DFT results

Ga3PAs2 (P3m1), +2.25% shear strain between [0001] and [1-100]; GW (G₀W₀@LDA); calculated minimum direct band gap 0.859 eV
ordered InSe0.5S0.5 (P-6m2); vdW-DF-cx; mean atomic volume 28.2 Å³/atom
SbPbBiO6 (P312); PBE; mean atomic volume 15.9 Å³/atom
TiSi2O6 (C2); PBEsol; mean bond length between the Ti site and its 4 nearest neighbours 1.801 Å